Calculated properties

As2OS2 (space group P-1); r2SCAN+rVV10; E_f -0.5 eV/atom